Simulation summary

1. beta-diniobium nitride (P3̄1m, No. 162), neutral Oᵢ, 27-atom cell: vdW-DF-cx electronic DOS in a window of about ±0.4 eV centered on the Fermi energy 0.480 states/eV per atom
2. CNTaTi (P4/mmm, No. 123), Zr_Ti, 1 in 8: PBE electronic DOS in a window of about ±0.4 eV centered on the Fermi energy 0.356 states/eV per atom